DFT results

formula  symmetry  system  theory  remark  result
Hf2VS2Se4  P3m1  -  PBEsol+SOC  -  DOS within ~0.2 eV of EF 0.329 states/eV per atom; largest single-site spin moment (m_max) 1.256 Bohr magnetons; highest atom-resolved orbital moment mL in absolute value 0.023 Bohr magnetons
Sr4CdHgP2As2  Pm  -  r²SCAN  without LO-TO splitting  maximum zone-center phonon frequency (no LO-TO splitting) 324 1/cm
Sr3SiO5  P-43m  -  HSE06  -  mass density 4.319 g/cc; avg. NN distance rNN 2.046 Å; unit-cell edge length a 5.224 Å; average nearest-neighbor distance at the 6-coordinate Sr site 2.565 Å
CaSiAs2  I-42d  -  r²SCAN  -  hole effective mass (harmonic mean over directions) 0.317 mₑ
BrF5  Cmc21  at 1.5 GPa  r²SCAN+D3(BJ)  -  distance from F to its farthest first-shell neighbor 1.833 Å; ΔV/V -8.370 %
In2SeBr6  I4/m  -  PET-OMat-S (machine-learned potential)  -  maximum phonon frequency at Γ (simulation cell) 200.9 1/cm
Ti4ZnCoN2  Amm2  +2.4% biaxial (010) strain at constant perpendicular cell length  r²SCAN  without LO-TO splitting  maximum zone-center phonon frequency (no LO-TO splitting) 596 1/cm
HfAlS  P4/nmm  -  rev-vdW-DF2  -  average volume per atom 17.8 Å^3/atom